Calculated properties

compound, system, theory, remark, result
a free-standing (-101) film of 8 cation layers cut from monoclinic (P21/c) ZrO2, "1×2 cell, bare", r²SCAN+rVV10, not checked against measurements, "layer-averaged cation Bader charge (cation layer 1 from the surface, mean of top and bottom) 2.59 e; layer-averaged cation Bader charge (cation layer 2 from the surface, mean of top and bottom) 2.66 e; layer-averaged cation Bader charge (cation layer 3 from the surface, mean of top and bottom) 2.67 e; layer-averaged cation Bader charge (cation layer 4 from the surface, mean of top and bottom) 2.68 e"
unsupported (011) nanosheet comprising 8 cationic layers of orthorhombic Pca21-HfO2, "polar c axis, -3% in-plane biaxial strain, unpassivated", r²SCAN+rVV10, not checked against measurements; it may have no barrier to the lower form; only metastable, "layer-averaged cation Bader charge (cation layer 1, numbered from the positive face of the polarisation) 2.56 e; layer-averaged cation Bader charge (cation layer 2, numbered from the positive face of the polarisation) 2.62 e; layer-averaged cation Bader charge (cation layer 3, numbered from the positive face of the polarisation) 2.64 e; layer-averaged cation Bader charge (cation layer 4, numbered from the positive face of the polarisation) 2.66 e; layer-averaged cation Bader charge (cation layer 5, numbered from the positive face of the polarisation) 2.65 e; layer-averaged cation Bader charge (cation layer 6, numbered from the positive face of the polarisation) 2.65 e"
free-standing (100) slab of antipolar orthorhombic (Pbca) Hf0.5Zr0.5O2 with 8 cation layers, "Miller indices referred to a 10.0 × 5.2 × 5.1 Å cell, alternating Hf and Zr planes, clean surface", r²SCAN+rVV10, not checked against measurements, "layer-averaged cation Bader charge (cation layer 1 from the surface, mean of top and bottom) 2.58 e; layer-averaged cation Bader charge (cation layer 2 from the surface, mean of top and bottom) 2.66 e; layer-averaged cation Bader charge (cation layer 3 from the surface, mean of top and bottom) 2.67 e; layer-averaged cation Bader charge (cation layer 4 from the surface, mean of top and bottom) 2.67 e"